Computed values

formula & symmetry & case & theory & remark & result \\
\hline
Ca and Hf co-doped wurtzite AlN (16.7% and 16.7% of cation sites, respectively) & - & (0001) film, biaxial strain ε = +1%, one Al$_{32}$Ca$_{8}$Hf$_{8}$N$_{48}$ quasirandom cell, no domain walls & r²SCAN & the same calculation in r2SCAN+rVV10 missed its lab check & d$_{33}$,f along the film normal 8.91 pm/V \\
c-CH$_{2}$CH$_{2}$CH$_{2}$CH$_{2}$CHCH/Mo(321) & - & - & rev-vdW-DF2 & this method missed its lab check & adsorbate binding energy (negative = attractive) -1.91 eV; formation energy w.r.t. CH$_{4}$(g) + H$_{2}$(g) 3.31 eV \\
2×1-reconstructed clean Ge(001) surface at +1.5% biaxial in-plane strain & - & reaction Ge2H6(g) → GeH3* + GeH3* (dissociative adsorption; the two halves go to the two atoms of one dimer) at whichever two nearby dimer atoms give the lowest path (bare Ge and bare Ge), A = 2.64 nm² per surface cell & RPBE//r2SCAN+rVV10 & not checked against measurements & energy of adsorption before reaction, with negative values for bound states 0.20 eV; reaction energy with the separated reactants as the zero of energy, to the product -1.07 eV \\
wurtzite CoO(0001) with 5.7 bridging OH per nm² (a model of cobalt's native oxide) & - & reaction C6H6N* + H2O → aniline + OH* at a full inhibitor layer of aniline (bound by aniline + OH* → C6H6N* + H2O; 3.6 per nm²), 1.40 nm² cell, gas at 10 Pa & transition-state theory on HSE06-D3(BJ)//r2SCAN+rVV10 & r2SCAN+rVV10 missed its lab check on layers' densities and losses; includes a rearrangement of the surface & log10 of net reaction events per site per second at 150 °C, disregarding competing reactions 1.5; log10 of net reaction events per site per second at 250 °C, disregarding competing reactions 2.4; log10 of net reaction events per site per second at 350 °C, disregarding competing reactions 3.0; log10 of net reaction events per site per second at 450 °C, disregarding competing reactions 3.3 \\
clean cobalt (0001) surface & - & ordered monolayer of the phosphonic acid C6H7O3P (R-PO(OH)2 → RPO3* + H2, R = phenyl), Γ = 3.17 molecules nm⁻², 1/cell & optB88-vdW on rev-vdW-DF2 geometries & not checked against measurements; uncertain by about 0.2 μB & adsorbate-induced shift in the spin moment of the FM slab 0.3 μB per molecule \\
the gas-phase dissociative ionization e⁻ + C2H2 → C2H⁺ + H + 2 e⁻ & - & parent molecule: acetylene & B2GP-PLYP-D3(BJ)//ωB97X-D3(BJ) & this method's mean absolute error is over its lab check's limit & reaction threshold energy from thermochemistry at 0 K 17.23 eV \\
the fcc Al(111) / 4 atomic planes of rock-salt TiN(001) / fcc Al(111) junction & - & listed from the bottom up, matched at 12:10:12 surface cells, strained by up to 3.7%, close-packed rows parallel, the two leads aligned & PBEsol + Landauer transport & the same calculation in r2SCAN missed its lab check on sharp joins of pure metals; an idealized interface & specific resistance 1.75 fΩ m²; mean reflection coefficient for electrons 71.4 %; conductance per area from the Landauer formula 0.4076 ×10¹⁵ S/m² \\
random diamond-cubic Ge0.917Sn0.083 alloy & - & - & r²SCAN & - & lattice parameter (a) 5.753 Å; ⟨d(Ge-Ge)⟩ 2.470 Å; average Ge-Sn bond length, d$_{avg}$ 2.605 Å; ⟨d(Sn-Sn)⟩ 2.740 Å \\
CaGaGe & P6$_{3}$/mmc & at the r2SCAN equilibrium geometry & HSE06 + Boltzmann transport with a constant mean free path & the same calculation in r2SCAN missed its lab check; the mean Hall coefficient's sign depends on the scattering that is assumed; so anisotropic that a polycrystal's value can lie far from the mean & ordinary low-field Hall coefficient R$_{H}$ for B ∥ a at 295 K (negative for electrons) -18.7 ×10⁻¹⁰ m³/C; low-field ordinary R$_{H}$ (295 K, H ∥ c) 8.34 ×10⁻¹⁰ m³/C; directional mean of the ordinary Hall coefficient for ω$_{cτ}$ ≪ 1 at 295 K (R$_{H}$ < 0 for electrons) -9.66 ×10⁻¹⁰ m³/C \\
amorphous mixed oxide of indium, gallium and zinc in the atomic proportions 2:1:1 & - & In atom (bonded to 6 O; 3.75 Å from the defect) at an O vacancy holding two H (charge +2; as one H on metal and a hydroxyl; the missing O was bonded to 3 In; nearest metals In at 1.9 Å, In at 2.1 Å, In at 2.3 Å, In at 3.1 Å and Ga at 3.3 Å) & HSE06 on r2SCAN geometries & such values missed their lab check, which had only other elements; a learned potential made the glass & ¹¹⁵In quadrupole coupling C_Q (eQV_zz/h) 208 MHz \\
gaseous TiI4 & - & name: titanium tetraiodide & binary-encounter-Bethe (BEB) theory on Hartree-Fock orbitals with an ωB97M-V threshold & not checked against measurements; Hartree-Fock's electronic state may differ from DFT's & electron-impact TICS at 70 eV 23.0 Å²; electron-impact TICS at 100 eV 21.1 Å²; electron-impact TICS at 200 eV 15.5 Å²; electron-impact TICS at 500 eV 8.57 Å²; electron-impact TICS at 1000 eV 5.07 Å² \\
pair of neutral Se and Ir atoms in vacuum & - & lowest-energy state found, ratio of the interatomic potential to the unscreened nuclear repulsion & scalar-relativistic r2SCAN & not checked against measurements & screening function Φ(R = 0.35 Å) 0.0831; screening function Φ(R = 0.4 Å) 0.0651; screening function Φ(R = 0.45 Å) 0.0517; screening function Φ(R = 0.5 Å) 0.0410; screening function Φ(R = 0.6 Å) 0.0257; screening function Φ(R = 0.7 Å) 0.0168 \\
aqueous cleavage of the Si-O bond of Si(OH)2-O in the ring Si(OH)2O(SiH2O) (a cluster model of strained SiO2) by F⁻ & - & with 3 extra explicit water molecules and 1 M etchant, via an associative route & ωB97M-V/SMD//B3LYP-D4 & this method missed its lab check & Gibbs free energy of the reactant complex relative to the separated reactants at 25 °C 8.7 kJ/mol; G$_{rel}$ of the 1st TS (forming Si–F bond, 25 °C, zero at separated reactants) 23.4 kJ/mol; relative Gibbs energy of the intermediate adduct (25 °C, separated reactants taken as zero) -30.0 kJ/mol; ΔG of TS2 vs. separated reactants (Si–O cleavage, 25 °C) -28.3 kJ/mol; relative Gibbs energy of the post-reaction complex (25 °C, separated reactants as zero) -72.7 kJ/mol \\
the reaction CH2NCH* → CH2NC* + H* on Si-terminated IrSi(011) (axes b < a < c) & - & - & rev-vdW-DF2 & this method missed its lab check & E$_{TS}$ − E$_{IS}$, with the adsorbed reactant as initial state 0.73 eV \\
Hf(NEtMe)4 adsorbed on bare C54-TiSi2(001) & - & coverage 0.64 per nm², intact & rev-vdW-DF2 & not checked against measurements; the thin slab distorts; the surface is metastable, as it has a lower form & electronic adsorption energy ΔE$_{ads}$, exothermic negative -2.75 eV \\
pristine Cu(111) & - & inhibitor layer of pinacolborane (bound by HBpin → BC6H12O2* + ½ H2), A = 1.48 nm² per cell & optB88-vdW//r2SCAN+rVV10 & r2SCAN+rVV10 missed its lab check on layers' densities and losses & incremental reaction energy per molecule from 0 to 0.7 molecules per nm² -0.27 eV; incremental reaction energy per molecule from 0.7 to 1.3 molecules per nm² -0.44 eV; incremental reaction energy per molecule from 1.3 to 2 molecules per nm² -0.42 eV; incremental reaction energy per molecule from 2 to 2.7 molecules per nm² -0.46 eV; incremental reaction energy per molecule from 2.7 to 3.4 molecules per nm² 2.81 eV \\
V$_{2}$GeC MAX phase & - & at the r2SCAN equilibrium geometry & HSE & - & product of bulk resistivity and electron mean free path for current along a, with constant mean free path 16.5 ×10⁻¹⁶ Ω m²; ρ₀λ product along c (constant mean free path approximation) 13.5 ×10⁻¹⁶ Ω m²; product of bulk resistivity and electron mean free path ρ$_{0λ}$ (constant λ, conductivity averaged over directions) 15.4 ×10⁻¹⁶ Ω m² \\
freestanding (010)-oriented ZrO$_{2}$ thin film 6 cation layers thick, cut from the ferroelectric orthorhombic Pca2_1 phase & - & polar along c, each face carrying 1 NH$_{3}$ per 27 Å² surface cell & HSE06 on r2SCAN+rVV10 geometries & not checked against measurements & surface energy σ (mean of both faces, relative to the crystal and free NH3 at 0 K) 1.0 J/m2; relative energy ΔE taking the bulk m-phase (P21/c) and isolated NH$_{3}$ at 0 K as zero 335.0 meV per cation; polymorph energy of the bulk from which the slab was cut, measured from the monoclinic (P21/c) bulk 62.7 meV per cation; energy of adsorption on the initially bare film, per NH$_{3}$ (negative when energetically favoured) -1.287 eV \\
gas-phase reaction Ta(SiH3)Cl4 → TaCl4 + SiH3 & - & - & r2SCAN-D4//PBE0-D3(BJ) & not checked against measurements & bond strength as the dissociation enthalpy at T = 298 K 176.7 kJ/mol \\
amorphous mixed oxide of indium, gallium and zinc in the atomic proportions 1:3:2 & - & O atom (bonded to 1 In, 1 Ga and 1 Zn at 1.85 to 2.08 Å) (the higher in coupling of 2 such), quenched sample no. 4, free of defects & r²SCAN & such values missed their lab check; a learned potential made the glass & nuclear quadrupole coupling constant C_Q of ¹⁷O 5.12 MHz; electric-field-gradient (EFG) asymmetry η 0.43 \\
pristine Ru(0001) & - & reaction BuNH2 → C4H10N* + H* (by N-H scission; BuNH2 = butylamine), 1.01 nm² supercell, gas pressure 10 Pa & transition-state theory on rev-vdW-DF2//r2SCAN+rVV10 & this method missed its lab check on sticking probabilities; with estimated vibrations & decadic logarithm of the rate coefficient in s⁻¹ for reaction out of the adsorbed state at 250 °C 2.6 \\
Al$_{0.83}$Sc$_{0.17}$N in the wurtzite structure with 2.08% of its cations and 2.08% of its nitrogen atoms removed to form compensating vacancies & - & zero pressure, one Al$_{39}$Sc$_{8}$N$_{47}$ SQS & r2SCAN+rVV10 & - & ECN(Al) 3.9; mean bond length of aluminum atoms 1.892 Å; ECN(Sc) 3.9; mean bond length of scandium atoms 2.072 Å; ECN(N) 3.8; mean bond length of nitrogen atoms 1.911 Å \\
gaseous GaF3(C2H4) & - & name: (ethylene)trifluorogallium & ωB97M-V without VV10//ωB97X-D3(BJ) & not checked against measurements & electronic contribution to the mean static polarizability 7.54 Å3 \\
the aqueous equilibrium [Ge(OH)(H2O)3]⁺ ⇌ [Ge(OH)2(H2O)] + H2O + H⁺ & - & - & r2SCAN-D4/SMD//B3LYP-D4 with no outer waters and a literature proton hydration energy & the same calculation in ωB97M-V/SMD missed its lab check; the method's mean absolute error on like measurements is 4.0 log units & −log K$_{a}$ at 25 °C -4.0 \\
adsorbed CH$_{2}$NH on the Si-terminated (011) surface of MnP-type RhSi (axis convention b < a < c) & - & - & rev-vdW-DF2 & this method missed its lab check & adsorbate binding energy (negative = attractive) -1.50 eV; E$_{f}$ [CH$_{4}$(g)/NH$_{3}$(g)/H$_{2}$(g) reference] 0.91 eV \\
a-SiO$_{2}$ with 4.1 surface OH sites per nm² & - & gain peak (mostly the O-H stretch of weakly hydrogen-bonded OH bonded to Si) in the infrared difference spectrum (after less before, reacting groups only, field normal to the surface, 20 cm-1 line width) of the step O-H* + SiCl4 → O-SiCl3* + HCl, in-plane cell area of 1.5 nm² & r2SCAN+rVV10 & not checked against measurements; one small patch, and a learned potential made the glass; the product may have lower forms & IR intensity gained per cell (single-line equivalent at equal height) 10 km/mol \\
gaseous Ir(PMe3)⁻ & - & singlet, anion of: (trimethylphosphine)iridium & ωB97X-D3(BJ) & a ground state's spin is unsure; more diffuse functions might bind the anion more; the ion is at best metastable & ZPVE 3.103 eV \\
a-TiO$_{2}$ slab with 4.1 surface OH per nm² & - & reaction O-[C6H11]* + Ru(EtCp)2 → O-Ru(EtCp)* + [C6H11]EtCp (Ru(EtCp)2 = bis(ethylcyclopentadienyl)ruthenium) at a full inhibitor layer of 3-hexyne (bound by hexyne + H* → C6H11*; 2.7 per nm²), A = 1.46 nm² per cell & rev-vdW-DF2//r2SCAN+rVV10 & not checked against measurements; one patch of a glass that a learned potential made & E(adsorbed products) − E(separated reactants) 0.91 eV \\
a Si dangling bond (backed by three Si) near the interface of Si2N2O on Si(001) & - & 1.0 Å into the Si from interface 2, total charge 0, reaction: Si-H + H2O → Si-OH + H2 & HISS & one path at one site in one model; not checked against measurements & forward activation energy 1.46 eV; reverse barrier 1.39 eV; reaction energy ΔE$_{r}$ (E$_{FS}$ − E$_{IS}$) 0.07 eV \\
initially bare Si(100), with buckled dimers (p(2×2)), then modified (added H: 5.1 per nm²) & - & recoil ejection of SiH from the surface, kick along the outward normal to the group SiH as a whole, which has 3 Si-Si bonds to the surface and whose Si lies 1.39 Å below the highest atom, 1.18 nm² cell at 0 K, one trajectory after a recoil of 9.696 eV & r2SCAN molecular dynamics & - & maximum retarding force on the recoiling SiH fragment 4.74 eV/Å; vertical displacement of SiH at maximum force 1.14 Å; ejection angle from the surface normal as the SiH clears the surface 47 degrees; surface-parallel component of the SiH translational energy at escape 0.67 eV; rovibrational kinetic energy of SiH as it clears the surface 0.19 eV; slab KE as the SiH fragment clears the surface 0.69 eV \\
the reaction Al(CH3CH(CH2)CH3)3Cl* → Al(CH3CH(CH2)CH3)2Cl* + CH3CH(CH2)CH3* on Al/Sc-terminated Al3Sc(111) & - & - & rev-vdW-DF2 & - & d$_{TS}$(Al-C), breaking bond 3.17 Å; magnitude of the imaginary frequency at the transition state in the rigid-slab approximation 45 cm-1; Bader charge on the adsorbate in the transition state (net) -0.96 e; ZPE correction to E$_{a}$,fwd 0.01 eV \\
reaction Rh(hfac)* → Rh(CF3C(O)CC(CF3)O)* + H* on Rh(111) & - & hfac: hexafluoroacetylacetonate & r2SCAN+rVV10//rev-vdW-DF2 & this method puts whole depositions too far uphill; the slab's lower magnetic state isn't used & ΔE of reaction with adsorbates at infinite separation -0.19 eV \\